DFT results

With r²SCAN, we obtain for tetragonal La2Au4InSi3 (lanthanum gold indium silicide) (P-4m2) an electrons per atom (filled shells, In 5s) of 1.2, a band centre from the Fermi level (filled shells, In 5s) of -6.05 eV, an electrons per atom (filled shells, In 5p) of 2.2, a band centre from the Fermi level (filled shells, In 5p) of -3.68 eV, an electrons per atom (filled shells, Si 3p) of 3.0 and a band centre from the Fermi level (filled shells, Si 3p) of -3.52 eV.
With r²SCAN, we obtain for tetragonal Ba4Pd2Au intermetallic (I-42d) a plasma frequency of 2.42 eV, a rms Fermi velocity of 3.72 ×10⁵ m/s and a resistivity times mean free path of 33.5 ×10⁻¹⁶ Ω m².
Calculations on C14H16CdCl4N2 (P21/c) with r2SCAN+rVV10 yield an energy above hull of 145 meV/atom, a cohesive energy of 4.64 eV/atom and a density of 1.76 g/cm³.
Calculations on monoclinic CrV3O9 (chromium vanadium oxide) (C2/c) with HSE yield a calculated band gap of 3.14 eV.